formula & theory & ΔE_RPA relative to the competing phase mixture [meV/atom] \\
\hline
mullite-type Al₅O₆(BO₃) & the RPA on the rivals' mixture (on r2SCAN's orbitals) & 1 \\